{"compound": "atomic carbon incorporated interstitially just below the Sc-terminated (010) facet of ScSi", "system": "axes c < a < b, 1.7 C atoms/nm², most stable site 2.15–4.3 Å below the surface", "method": "rev-vdW-DF2", "remark": "this method missed its lab check on pure metals; run without spin, though it may be magnetic", "reaction energy for CH4(g) → C(absorbed) + 2 H2(g) (negative if exothermic) [eV]": 1.91, "ΔE vs. C(ads) [eV]": -0.53}
{"compound": "subsurface B interstitial in TiSi(210) (Si/Ti termination)", "system": "axes b < c < a, 1.0 B atoms/nm², most stable site 2.15 to 4.3 Å deep", "method": "rev-vdW-DF2", "remark": "this method missed its lab check on pure metals", "absorption energy of B relative to BH3(g) − 3/2 H2(g) (negative = exothermic) [eV]": -0.10, "ΔE vs. B(ads) [eV]": -0.57}
{"compound": "atomic chlorine incorporated interstitially just below the Al-terminated (110) facet of Al3Ti", "system": "areal chlorine concentration 1.4 nm⁻², lowest-energy configuration with the atom 2.15–5 Å below the surface", "method": "r2SCAN+rVV10 on rescaled rev-vdW-DF2 geometries", "remark": "the same calculation in rev-vdW-DF2 missed its lab check on pure metals; metastable, as a structure with a displaced host atom lies over 1 eV lower", "energy change on inserting one Cl atom into the solid from gaseous HCl with evolution of ½ H2 gas (negative if energy is released) [eV]": 4.58, "ΔE vs. Cl(ads) [eV]": 5.97}
{"compound": "subsurface F_i at the Si-terminated hexagonal MoSi2(10-11) surface", "system": "areal fluorine concentration 1.4 nm⁻², lowest-energy configuration with the atom 2.15–4.3 Å below the surface", "method": "r2SCAN+rVV10 on rescaled rev-vdW-DF2 geometries", "remark": "the same calculation in rev-vdW-DF2 missed its lab check on pure metals; metastable, as a structure with a displaced host atom lies lower", "energy change on inserting one F atom into the solid from gaseous HF with evolution of ½ H2 gas (negative if energy is released) [eV]": 3.56, "ΔE vs. F(ads) [eV]": 4.90}
{"compound": "interstitial fluorine just below the rhodium (110) surface", "system": "1.6 × 10¹⁴ F atoms/cm², most stable position down to a depth of 2.15 Å", "method": "RPBE on rescaled rev-vdW-DF2 geometries", "remark": "the same calculation in rev-vdW-DF2 missed its lab check on pure metals; a host atom moved far off its site", "energy change on inserting one F atom into the solid from gaseous HF with evolution of ½ H2 gas (negative if energy is released) [eV]": 4.26, "ΔE vs. F(ads) [eV]": 4.25}
{"compound": "interstitial phosphorus just below the molybdenum (110) surface", "system": "areal phosphorus concentration 1.8 nm⁻², lowest-energy configuration with the atom 2.15–4.3 Å below the surface", "method": "r2SCAN+rVV10 on rescaled rev-vdW-DF2 geometries", "remark": "the same calculation in rev-vdW-DF2 missed its lab check on pure metals; in this small cell a structure with slid planes lies lower", "absorption energy of P relative to PH3(g) − 3/2 H2(g) (negative = exothermic) [eV]": 4.12, "ΔE vs. P(ads) [eV]": 6.66}
{"compound": "atomic nitrogen incorporated interstitially just below the Al-terminated (100) facet of NiAl", "system": "1.5 × 10¹⁴ N atoms/cm², most stable position down to a depth of 2.15 Å", "method": "RPBE on rescaled rev-vdW-DF2 geometries", "remark": "the same calculation in rev-vdW-DF2 missed its lab check on pure metals; the clean slab may be magnetic", "absorption energy of N relative to NH3(g) − 3/2 H2(g) (negative = exothermic) [eV]": 1.98}
{"compound": "subsurface B interstitial in CoSi2(110) (Co/Si termination)", "system": "1.2 × 10¹⁴ B atoms/cm², most stable position down to a depth of 2.15 Å", "method": "BEEF-vdW on rescaled rev-vdW-DF2 geometries", "remark": "the same calculation in rev-vdW-DF2 missed its lab check on pure metals; a host atom moved far off its site", "absorption energy of B relative to BH3(g) − 3/2 H2(g) (negative = exothermic) [eV]": -0.01, "ΔE vs. B(ads) [eV]": 0.07}